Compound  System  Functional  Distance from the Ni atom to its nearest neighbour, O (charge +2) [Å]  Displacement of the Ni atom from the lattice site (charge +2) [Å]  Distance from the Ni atom to its nearest neighbour, O (charge 0) [Å]  Displacement of the Ni atom from the lattice site (charge 0) [Å]  Distance from the Ni atom to its nearest neighbour, O (charge -3) [Å]  Displacement of the Ni atom from the lattice site (charge -3) [Å]
trigonal LiNbO₃  substitutional Ni impurity at the Nb site  DD-RSH-CAM  1.82  0.62  2.03  0.24  2.04  0.11